r2SCAN meta-GGA predicts that a Te atom occupying a P lattice site (site 2 of 6) in Ga2B2P3Sb (P1) (1/12 substitution) (remark: doubtful) has a substitution energy of 2.0 eV.
HSE06 hybrid DFT gives a (100)-oriented slab of NiRuW2 (thickness ≈ 8 Å, indexed as {110} in the underlying tetragonal cell, Ir substituted for the outermost Ni) a density of electronic states g(E) within roughly 0.2 eV on either side of the Fermi level of 0.710 states/eV per atom.
HSE06 hybrid DFT predicts that the (101) surface of ZnMg4Sr5 (P4/mmm) (thickness t = 11.9 Å) (remark: doubtful: it includes the strain energy of another functional's geometry) has a surface energy per unit area of 0.6 J m⁻².
r2SCAN meta-GGA gives a Rb atom occupying a Cs lattice site in CuCeCsS3 (Cmcm) (Rb doping level: 25%) a computed max. energy gap near EF of 0.821 eV and a computed HOMO-LUMO gap of 0.821 eV.
r2SCAN meta-GGA predicts that a (11-20)-oriented slab of HfMgAs2 (with a thickness of about 8 Å, orientation given in the ordered crystal's own axes) has an electron affinity χ of 4.2 eV.
r2SCAN meta-GGA predicts that the (110) surface of Cu2Sc3 (P4/mmm) (thickness t = 9.1 Å) has an average nearest-neighbour interatomic distance of 2.677 Å, a film thickness (nucleus to nucleus) of 7.121 Å and a shortest nearest-neighbor distance of 2.616 Å.
r2SCAN meta-GGA gives Ta2Te5Se3 (Pm) a formation energy from the elements of -0.4 eV per atom.
r2SCAN meta-GGA gives a Se atom occupying an As lattice site (site 2 of 4) in In3B2As4Sb (P1) (1/16 substitution) an a-axis length of 3.974 Å, a b lattice parameter of 5.624 Å, a unit-cell edge length c of 10.80 Å, an avg. dopant–NN distance (4 neighbors) of 2.684 Å and a volumetric strain based on volume per atom of 0.419 %.